DFT results

crystal & space group & system & theory & remark & result & lab value \\
\hline
triclinic Cu$_{2}$ZnSnSSe$_{3}$ & P1 & Br substituting for S, sublattice concentration 1/4 & hybrid DFT (HSE06) & - & computed gap between the highest occupied and lowest unoccupied levels 0.000 eV & - \\
trigonal hafnium niobium aluminum carbide Hf$_{5}$NbAl$_{2}$C$_{4}$ & P3m1 & neutral vacant Hf site (site 3 of 5), 36 atoms per supercell, pure elements as reference & DFT-PBEsol & - & formation energy E$_{f}$ 5.6 eV & - \\
trigonal BaBeAsH & P3m1 & - & hybrid DFT (HSE06) & - & computed VBM–CBM gap 2.1 eV & - \\
orthorhombic Ca-Y-Au compound Ca$_{2}$YAu$_{3}$ & Cmmm & - & PET-OMAD-S (machine-learned potential) & - & formation enthalpy -0.8 eV/atom & - \\
cubic potassium cobalt fluoride K$_{2}$CoF$_{6}$ & Fm$\bar{3}$m & - & rSCAN & doubtful: it includes the strain energy of another functional's geometry & formation enthalpy -2.5 eV/atom & - \\
trigonal titanium platinum selenide TiPt$_{4}$Se$_{10}$ & P$\bar{3}$m1 & Al substituting for Pt (site 1 of 2), sublattice concentration 1/12 & rVV10 & - & substitution energy E$_{sub}$ -1.1 eV & - \\
orthorhombic Fe-Co-Ni compound Fe$_{2}$CoNi$_{3}$ & Cmmm & (100) surface, 5.2 Å thick film & MACE-MPA-0 (machine-learned potential) & - & surface energy γ 2.4 J/m2 & - \\
TaIr & I41/amd & (101) surface, 10.6 Å film & mBEEF & - & work function Φ 4.9 eV & - \\
orthorhombic Ta-Nb-Pb compound Ta$_{3}$Nb$_{5}$Pb & Imm2 & - & DFT (r2SCAN) & - & crystal density 11.95 g/cm3; mean NN distance 2.835 Å; mean Nb–neighbor distance (14 nearest neighbors) 3.088 Å; mean Ta–neighbor distance (14 nearest neighbors) 3.093 Å & - \\
EuGe2-type BaSi$_{2}$ & - & Ta substituting for Ba, 16.7% Ta-doped & hybrid DFT (HSE06) & - & mean density of states in a window of roughly ±0.4 eV centred on E$_{F}$ 0.341 states/eV per atom & - \\
Nb6MoCr & I4/mmm & Mn substituting for Cr, 1 in 4 & vdW-DF2 & - & mean density of states in a window of roughly ±0.4 eV centred on E$_{F}$ 1.100 states/eV per atom & - \\
cubic Cr-Rh compound CrRh$_{3}$ & Pm$\bar{3}$m & Ni substituting for Cr, sublattice concentration 1/8 & DFT (r2SCAN) & doubtful: it includes the strain energy of another functional's geometry & substitution energy E$_{sub}$ 0.7 eV & - \\
monoclinic Cu$_{2}$CdGeSe$_{3}$Te & Cm & Bi substituting for Te, sublattice concentration 1/4 & DFT (LDA) & doubtful & net magnetic moment of the simulation cell (spin only) 0.425 μ_B; largest atomic spin magnetic moment 0.155 μ_B & - \\
triclinic Pd-Ni-Pt compound Pd$_{4}$NiPt & P1 & - & hybrid DFT (HSE06) & - & computed VBM–CBM gap 0.0 eV & - \\
rhombohedral sodium strontium tin iodide Na$_{2}$SrSnI$_{6}$ & R3 & neutral vacant Sr site, 40 atoms/cell & DFT-PBEsol & - & net magnetic moment of the simulation cell (spin only) 1.99 μ_B; largest atomic spin magnetic moment 0.143 μ_B & - \\
tetragonal Ta-W compound TaW & P4/nmm & Sc substituting for Ta, sublattice concentration 1/16 & PET-OMat-S (machine-learned potential) & - & substitution energy E$_{sub}$ 1.2 eV & - \\
trigonal Cd$_{3}$Hg$_{3}$SeTe$_{5}$ & P3m1 & - & Stillinger-Weber (force field) & - & bulk elastic modulus 44 GPa & - \\
hafnium titanium selenide Hf$_{3}$TiSe$_{8}$ & - & two-dimensional structure & WC & - & conduction band minimum below the vacuum level 5.3 eV & - \\
trigonal barium zinc antimonide BaZn$_{2}$Sb$_{2}$ & P$\bar{3}$m1 & (11$\bar{2}$0) surface, 4.5 Å thick film & hybrid DFT (HSE06) & - & IP 4.1 eV & - \\
LaMgPd4Sc2(11-20) surface & R-3m, no. 166 & 6.8 Å film & DFT-PBEsol & - & mean density of states in a window of roughly ±0.2 eV centred on E$_{F}$ 0.685 states/eV per atom & - \\
zinc-blende InSb & F-43m & Co substituting for In, 1 in 16 & mBEEF & doubtful: it includes the strain energy of another functional's geometry & substitution energy E$_{sub}$ 1.4 eV & - \\
Bi$_{2}$In$_{2}$Sb$_{2}$Te$_{9}$ & - & Mg substituting for Bi in a sheet, sublattice concentration 1/4 & DFT (r2SCAN) & doubtful & work function Φ 5.3 eV & - \\
CoNiAl6 & P-6m2 & Fe substituting for Ni, 1 in 4 & revTPSS & - & mean density of states in a window of roughly ±0.4 eV centred on E$_{F}$ 0.294 states/eV per atom & - \\
Mg4Rh2AuCu & R-3m & Sn substituting for Mg (14-fold site), 1 in 16 & DFT-PBEsol & doubtful & substitution energy E$_{sub}$ -0.3 eV & - \\
Zr2TiZn3 & - & (101) film, about 12 Å thick ({310} on the underlying cubic axes) & hybrid DFT (HSE06) & - & work function Φ 3.9 eV & - \\
InGa4PSb4 & R3m & (11-20) surface, 6.4 Å film & DFT (r2SCAN) & - & surface energy γ 0.5 J/m2 & - \\
tetragonal K$_{2}$MgGeS$_{4}$ & I$\bar{4}$2m & - & hybrid DFT (HSE06) & - & V/N 24 Å^3/atom & - \\
hexagonal francium cobalt fluoride FrCoF$_{3}$ & P6$_{3}$/mmc & neutral vacant Co site, 30 atoms/cell & DFT (r2SCAN) & - & mean outward NN displacement Δr around the defect 0.352 Å; maximum host-atom displacement 0.410 Å & - \\
B2 CoFe & - & - & DFT (r2SCAN) & - & mean density of states in a window of roughly ±0.4 eV centred on E$_{F}$ 0.412 states/eV per atom; electron spin polarization in an energy window around E$_{F}$ -35.90 %; largest atomic spin magnetic moment 3.092 μ_B & ordered moment 3.05 μB (ordered CsCl type, for Fe, approximate) \\
FrK2Ag3Bi2 & R-3m & - & PET-MAD-S 1.6 (machine-learned potential) & - & formation enthalpy -0.3 eV/atom & - \\
trigonal Ga$_{4}$NP$_{2}$Sb & P3m1 & (11$\bar{2}$0) surface, 7.6 Å thick film & DFT (r2SCAN) & - & IP 5.1 eV & - \\
hexagonal Ti$_{3}$Sn & - & Bi substituting for Sn, sublattice concentration 1/6 & rev-vdW-DF2 & - & mean density of states in a window of roughly ±0.4 eV centred on E$_{F}$ 1.281 states/eV per atom & - \\